AlIn<sub>3</sub>N<sub>4</sub>O<sub>4</sub>Zn<sub>4</sub> [#1] was studied in r²SCAN, where its onset of strong absorption (10 per μm) equals 2.664 eV, its reflectance at 589 nm equals 16.93 %, its refractive index at 589 nm equals 2.341, its extinction coefficient at 589 nm equals 0.332, its refractive index at 193 nm equals 2.123 and its extinction coefficient at 193 nm equals 0.940.